First-principles data

[GGA-PBEsol] ScHfZr2N4 (scandium hafnium zirconium nitride) (P2/m): atomic volume = 11.5 Å3/atom
[PET-OMAD-S (machine-learned potential)] Ti2InN (titanium indium nitride) (R3m), -4.5% (11-20) biaxial strain: energy difference ΔE with respect to the unstrained lattice = 53.86 meV atom⁻¹, average in-plane normal stress (+ tensile, − compressive) = -14.37 GPa
[r²SCAN] Cu2TiSeTe2 (Cmc21): atomic volume = 21.5 Å3/atom
[BEEF-vdW] CaHgGe (P63/mmc): atomic volume = 25.9 Å3/atom
[PET-OMat-S (machine-learned potential)] UWB4 (uranium tungsten boride) (Cmmm), +3% (001) biaxial strain: atomic volume = 10.8 Å3/atom
[HSE06+D3] Ga3Se2S (P3m1), +0.75% (0001) biaxial strain: a-axis length = 3.731 angstrom, mean nearest-neighbour distance = 2.421 angstrom, shortest Ga–X distance (X in the first shell) = 2.371 angstrom, longest Ga–X distance (X = first-shell neighbor) = 2.454 angstrom
[GGA-PBEsol] CdHgSTe (P3m1): B0 = 48 GPa
[r²SCAN] CrWB8 (chromium tungsten boride) (Pmn21), under 4 GPa: a-axis length = 2.908 angstrom, lattice parameter b = 11.20 angstrom, length of lattice vector c = 4.835 angstrom, volumetric mass density = 6.798 g/cm3, mean nearest-neighbour distance = 1.826 angstrom, shortest B–X distance (X in the first shell) = 1.711 angstrom
[rVV10] CoSCl (C2/m): enthalpy of formation = -0.70 eV atom⁻¹
[mTASK] Hf3SSeTe4 (P3m1), -1.6% (0001) biaxial strain: D(E) averaged from about 0.2 eV below to about 0.2 eV above EF = 0.114 states/eV per atom
[SCAN] TlInSe (thallium indium selenide) (C2/m): D(E) averaged from about 0.2 eV below to about 0.2 eV above EF = 0.148 states/eV per atom
[PBEsol+D3(BJ)] Ca3Mg2Au2P4 (P-3m1), +2.4% shear strain between [0001] and [1-100]: calculated energy gap = 0.00 eV
[r²SCAN] Ta-Co-Cu compound TaCoCu4 (F-43m): VRH Poisson's ratio = 0.332, isotropic aggregate VP = 5.251 km/s, isotropic aggregate VS = 2.633 km/s, Debye temperature (elastic) = 382.3 K
[GGA-PBEsol] Fe-Co-Pb compound FeCo2Pb (Fm-3m), at the lattice parameters of FeCo2Ga: D(E) averaged from about 0.2 eV below to about 0.2 eV above EF = 1.538 states/eV per atom, Fermi velocity averaged over the Fermi surface = 1.789 10⁵ m/s, spin polarization ratio near the Fermi energy = -75.41 %, stiffness matrix element C11 = 316.3 GPa, stiffness matrix element C12 = 403.3 GPa, stiffness matrix element C44 = 82.13 GPa
[HISS] C22H8S6 (P-1), under 1 GPa: average electron effective mass = 7.10 m₀
[HSE] Zn2Sb2O7 (C2/m), uniaxial [001] strain of +2.4%: calculated direct band gap = 3.572 eV, energy difference ΔE with respect to the unstrained lattice = 0.852 meV atom⁻¹, σ (uniaxial, tension positive) = 0.897 GPa